Computed values

Task: estimate the r²SCAN result for Al1 Ga2 In1 Sb4 [P-42m].
Answer: length of lattice vector a 6.245 Å and lattice parameter c 6.260 Å

Q: What does r2SCAN+D3(BJ) give for Al4 Pd1 Pt3 Sr2 [P-4m2]?
A: The DOS within ~0.4 eV of EF is 0.460 states/eV per atom.

Task: estimate the HSE result for a (010)-oriented film of ordered Hg0.75Zn0.25S (about 8 Å thick (on the ordered crystal's own axes), with Se for the outermost S).
Answer: computed band-gap energy 1.8 eV

Q: What does HSE give for B_{i}[0] in Cu2 In1 [Fd-3m] (24-atom cell, In-rich) (remark: doubtful: it includes the strain energy of another functional's geometry)?
A: The defect formation energy is 3.0 eV.